DFT results

intermetallic LaGa2 (space group P6/mmm, hexagonal)
functional: GGA-PBEsol
near-Fermi-level density of states (DOS, window half-width ≈ 0.2 eV): 0.550 states/eV per atom
mean carrier speed at the Fermi energy: 4.586 10⁵ m/s

NaZn3B (space group P6/mmm), at 6 GPa
functional: GGA-PBE
remark: doubtful
near-Fermi-level density of states (DOS, window half-width ≈ 0.2 eV): 0.265 states/eV per atom

intermetallic Zr2VW3 (space group Cmmm, orthorhombic)
functional: r²SCAN
near-Fermi-level density of states (DOS, window half-width ≈ 0.2 eV): 0.999 states/eV per atom

As2OTe2 (space group P4/nmm), at 4 GPa
functional: PBE+D3(BJ)
remark: doubtful
near-Fermi-level density of states (DOS, window half-width ≈ 0.2 eV): 0.138 states/eV per atom

intermetallic HfZr3 (space group P63/mmc, hexagonal)
functional: BLYP
near-Fermi-level density of states (DOS, window half-width ≈ 0.2 eV): 0.952 states/eV per atom

titanium molybdenum nitride TiMoN2 (space group P-6m2, hexagonal), ε_biax = +1.6% in the (0001) plane
functional: GGA-PBE
near-Fermi-level density of states (DOS, window half-width ≈ 0.2 eV): 0.377 states/eV per atom
mean carrier speed at the Fermi energy: 1.936 10⁵ m/s
elastic strain energy: 10.91 meV atom⁻¹
mean biaxial stress (tension positive): 10.73 GPa

tantalum niobium carbide Ta3Nb2C5 (space group C2/m, monoclinic), ε_biax = +1.2% in the (001) plane
functional: GGA-PBE
near-Fermi-level density of states (DOS, window half-width ≈ 0.2 eV): 0.342 states/eV per atom
elastic strain energy: 6.632 meV atom⁻¹
mean biaxial stress (tension positive): 7.832 GPa

intermetallic La2Au4AgPb (space group R-3m, rhombohedral), ε_biax = -2% in the (10-10) plane
functional: GGA-PBE
near-Fermi-level density of states (DOS, window half-width ≈ 0.2 eV): 0.434 states/eV per atom
elastic strain energy: 3.079 meV atom⁻¹
mean biaxial stress (tension positive): -1.031 GPa

intermetallic AgAl3 (space group Cmmm, orthorhombic), using the CuAl3 cell parameters
functional: AM05
near-Fermi-level density of states (DOS, window half-width ≈ 0.2 eV): 0.344 states/eV per atom

MgFeO3 (space group R-3), +2% biaxial strain in the (0001) plane, other dimensions held
functional: GGA-PBE
remark: doubtful: the average over energy may be far from the value at the Fermi level itself, and can even change the other way
near-Fermi-level density of states (DOS, window half-width ≈ 0.2 eV): 0.607 states/eV per atom

HfSeTe (space group P3m1, trigonal)
functional: rev-vdW-DF2
near-Fermi-level density of states (DOS, window half-width ≈ 0.2 eV): 0.147 states/eV per atom

potassium lanthanum titanium selenide KLaTi2Se6 (space group P4/mmm, tetragonal), using the KLaHf2Se6 cell parameters
functional: GGA-PBE
near-Fermi-level density of states (DOS, window half-width ≈ 0.2 eV): 0.381 states/eV per atom

niobium molybdenum sulfide NbMoS4 (space group P-6m2, hexagonal), external pressure of 1.5 GPa
functional: GFN1-xTB (tight binding)
near-Fermi-level density of states (DOS, window half-width ≈ 0.2 eV): 0.734 states/eV per atom

RuCoNi (space group I4mm)
functional: DFT-LDA
near-Fermi-level density of states (DOS, window half-width ≈ 0.2 eV): 1.611 states/eV per atom
mean carrier speed at the Fermi energy: 2.679 10⁵ m/s
maximum local spin moment: 0.000 μB

face-centered cubic titanium
functional: DFT-LDA
near-Fermi-level density of states (DOS, window half-width ≈ 0.2 eV): 1.570 states/eV per atom
mean carrier speed at the Fermi energy: 3.792 10⁵ m/s
G_Hill: 32.90 GPa
Young's modulus (Voigt–Reuss–Hill average): 90.74 GPa
C11: 146.3 GPa
C12: 114.6 GPa
experimental value: Ti (hcp, P63/mmc): Young's modulus = 116 GPa; Ti (α (hcp), P63/mmc): shear modulus = 44 GPa (293 K)

fcc elemental iron
functional: DFT-LDA
remark: not the ground state
near-Fermi-level density of states (DOS, window half-width ≈ 0.2 eV): 1.573 states/eV per atom
mean carrier speed at the Fermi energy: 3.901 10⁵ m/s
maximum local spin moment: 0.000 μB
experimental value: ordered moment = 0.7 μB (γ (fcc), for Fe, approximate, metastable γ-Fe at low temperature)